Simulation summary

According to rev-vdW-DF2, a neutral W-site vacancy (V_W) (next to 2 Mo and 6 W) in W8Mo [I4/mmm] (27 atoms per supercell) has an electronic DOS in a window of about ±0.4 eV centered on the Fermi energy of 0.555 states/eV per atom.